With DFT-HSE06, we obtain for hexagonal BaSrPH (No. 186) a computed direct band gap of 2.622 eV. Calculations on B3 BeS (-0.5% biaxial strain in the (111) plane) with GW (G0W0 from r2SCAN) yield a computed direct band gap of 7.482 eV. Calculations on K2CaIBr3 (Cm) with DFT-HSE06 yield a computed direct band gap of 4.634 eV. Calculations on orthorhombic PNO (No. 24) with Hartree-Fock yield a computed direct band gap of 15.29 eV. With B3PW91, we obtain for orthorhombic CdHg4Se3Te2 (No. 44) (-0.8% biaxial strain in the (001) plane) a computed direct band gap of 0.249 eV. Calculations on Ca4PAsBr2 (P2/m) with HISS yield a computed direct band gap of 2.514 eV. Calculations on rhombohedral Mg3Cd5S8 (No. 160) with DFT-HSE06 yield a computed direct band gap of 2.656 eV. Calculations on Ca2AuO2Br (R-3m) (-3% biaxial strain in the (0001) plane) with DFT-HSE06 yield a computed direct band gap of 3.967 eV, a total energy per atom referenced to zero strain of 14.96 meV atom⁻¹ and a mean in-plane stress (negative in compression) of -4.143 GPa. With evGW0@PBEsol, we obtain for delafossite AgAlO2 (No. 166) (+1.5% biaxial strain in the (10-10) plane) a computed direct band gap of 4.012 eV. Calculations on NaInPbO4 (I-4) with DFT-HSE06 yield a computed direct band gap of 2.525 eV. Calculations on rhombohedral SnZrCl6 (No. 148) (+1.6% uniaxial strain along [0001]) with DFT-PBEsol yield a computed direct band gap of 2.251 eV. With DFT-PBEsol, we obtain for triclinic Ag2Zn2AlGaTe6 (No. 1) a computed direct band gap of 0.299 eV. With LAK, we obtain for monoclinic Ag2SiSe3 (No. 14) (-3.6% uniaxial strain along [010], other dimensions held) a computed direct band gap of 1.721 eV. With revPBE0, we obtain for Na2La4Ta2S11O (P1) (at 3 GPa) a computed direct band gap of 3.090 eV. With DFT-r2SCAN, we obtain for Sb3AlPAs3 (R3m) (remark: doubtful: it relaxed to a cell whose proportions differ from the given one's by over 8%) a computed direct band gap of 0.692 eV. With DD-RSH-CAM, we obtain for tetragonal InPO4 (No. 141) a computed direct band gap of 6.985 eV.